Computed values

crystal; space group; method; mean distance from the Hf site to its 7 nearest neighbours [Å]
HfSi₄Zr₃; Pm; r2SCAN; 2.771